DFT results

Compound	Space group	Method	Remark	Energy of mixing from Sb2S3 and P2S3 in the Pnma structure [meV/atom]
Sb7PS12	Pm, no. 6	HSE06+D3(BJ)	doubtful: it includes the strain energy of another functional's geometry	15.32
SbPS3	Pmn2_1, no. 31	r²SCAN+D4	doubtful: it includes the strain energy of another functional's geometry	51.06